DFT results

| Crystal | Symmetry | Case | Theory | Remark | Magnetization M [Bohr magnetons per atom] |
|---|---|---|---|---|---|
| Ca₂FeO₃Br | P4/nmm, No. 129 | 2D sheet, thickness 1 layer | rVV10 | not the ground state | 0.6 |
| KGeVCl₆(112̄0) surface | P312, No. 149 | t_film = 9.8 Å | GGA-PBEsol | - | 0.2 |
| TiPt₅ | - | (100)-oriented slab, around 10 angstroms thick, outermost platinum swapped out for cobalt | r²SCAN | doubtful | 0.6 |
| CrAl₄ | - | (101)-oriented slab, thickness ≈ 12 Å, indexed as {215} in the underlying tetragonal cell, Ga substituted for the outermost Al | rMS-RPBEl | - | 0.3 |
| Nb₃ReSe₈ | Cm, No. 8 | 2D sheet, layer count 2 | rVV10 | - | 0.1 |
| TmMn2Ge2 | I4/mmm | - | GGA-PBEsol | - | 1.1 |
| CoPdNi₃(010) surface | Cm, No. 8 | t_film = 6.4 Å | r²SCAN | - | 1.0 |
| Cs₄IrRhBr₁₀ | I4/mmm, No. 139 | - | r²SCAN | - | 0.0 |
| Sr₂NiO₃Cl(100) surface | P4/nmm, No. 129 | t_film = 3.8 Å | HISS | - | 0.1 |
| BaMnRhP₂(100) surface | I4̄m2, No. 119 | t_film = 7.8 Å | WC | - | 0.4 |
| L12 VPd₃ | - | - | GGA-PBEsol | - | 0.3 |
| NiV₂O₆ | C2/c, No. 15 | - | r2SCAN+rVV10 | - | 0.2 |
| NbFeNi2 | I4/mmm | (100) surface, 9.0 Å film | HSE | - | 0.6 |
| NiRh7Pd2 | C2 | - | HSE | doubtful: the cell isn't fully relaxed | 1.2 |
| RuCo₃(101̄0) surface | P3̄m1, No. 164 | t_film = 8.9 Å | HSE | - | 1.6 |
| RhMn₃Te₈ | R3̄m, No. 166 | - | rVV10 | - | 0.7 |